Simulation summary

Q: What does r2SCAN+rVV10 give for C2H5O3Re in P21/c?
A: The first-order pressure coefficient of the electronic gap is -81.2 meV/GPa, the theoretical volume deformation potential of the band gap a_V is 1.08 eV, the theoretical V(∂E_g^dir/∂V) is 1.50 eV and the K is 13.3 GPa.

Q: What does r2SCAN+rVV10 give for CsRbK2OI2 in I4mm?
A: The first-order pressure coefficient of the electronic gap is 102 meV/GPa, the theoretical volume deformation potential of the band gap a_V is -1.60 eV, the theoretical V(∂E_g^dir/∂V) is -1.60 eV and the K is 15.7 GPa.

Task: estimate the r2SCAN+U result for strontium tungsten oxide (SrW₂O₆) in No. 12.
Answer: first-order pressure coefficient of the electronic gap -14.3 meV/GPa, theoretical volume deformation potential of the band gap a_V 1.24 eV, theoretical V(∂E_g^dir/∂V) 1.15 eV, relative change in magnetic moment per unit volumetric strain, (dM/M)/(dV/V) 0.11 and K 86.3 GPa

Task: estimate the r²SCAN result for Bi10Mo3O24 in C2.
Answer: first-order pressure coefficient of the electronic gap -57.9 meV/GPa, theoretical volume deformation potential of the band gap a_V 3.52 eV, theoretical V(∂E_g^dir/∂V) 3.61 eV and K 60.8 GPa

Q: What does r2SCAN+U give for Cr₃P₄O₁₄ in No. 2?
A: The first-order pressure coefficient of the electronic gap is -29.5 meV/GPa, the theoretical volume deformation potential of the band gap a_V is 2.48 eV, the theoretical V(∂E_g^dir/∂V) is 7.18 eV, the relative change in magnetic moment per unit volumetric strain, (dM/M)/(dV/V) is 0.10 and the K is 84.0 GPa.

Task: estimate the r²SCAN result for nickel platinum sulfide (NiPt₂S₄) in No. 227.
Answer: first-order pressure coefficient of the electronic gap 15.5 meV/GPa, theoretical volume deformation potential of the band gap a_V -2.07 eV, theoretical V(∂E_g^dir/∂V) -2.42 eV and K 133 GPa

Q: What does r²SCAN give for δ-gadolinium disilicate in No. 62?
A: The first-order pressure coefficient of the electronic gap is 46.5 meV/GPa, the theoretical volume deformation potential of the band gap a_V is -5.33 eV, the theoretical V(∂E_g^dir/∂V) is -5.34 eV, the relative change in magnetic moment per unit volumetric strain, (dM/M)/(dV/V) is 0.01 and the K is 115 GPa.

Task: estimate the r²SCAN result for Ca2NCl in R-3m.
Answer: first-order pressure coefficient of the electronic gap -32.1 meV/GPa, theoretical volume deformation potential of the band gap a_V 2.08 eV, theoretical V(∂E_g^dir/∂V) 2.08 eV and K 64.6 GPa